Computed values

Within r²SCAN+rVV10, a freestanding ZrO₂ membrane with (011) faces and 8 cation layers, derived from the monoclinic P21/c polymorph (bare 1×2 slab) (remark: not checked against measurements) is found to have a surface excess stress parallel to the cell edge of length 5.13 Å (positive values indicate tension) of -1.31 N/m, a surface stress perpendicular to the 5.13 Å cell edge (tensile positive) of 2.10 N/m and a magnitude of the surface shear stress along the 5.13 Å cell edge of 0.26 N/m.